Simulation summary

With DD-r2SCAN, we obtain for Ir on Si's site in 4H-SiC (P63mc) (on the hexagonal site of Si, net spin 1 μB at charge 0 and 2 μB at charge -1) an acceptor ionization energy (−1/0) of 2.46 eV and an E_CBM - E(−1/0) of 1.05 eV.
With G0W0@r2SCAN + r2SCAN+rVV10 relaxation energies, we obtain for Ru_i in α-arsenic(III) selenide (remark: a lower state may be missing; less sure for a partly filled d or f shell; a charge may not be stable; not converged with the cell's size; not checked against measurements) an E(+1/+2) - E_VBM of 0.97 eV, an E(0/+1) - E_VBM of 1.02 eV, an acceptor ionization energy (−1/0) of 1.37 eV and an E(−2/−1) - E_VBM of 1.44 eV.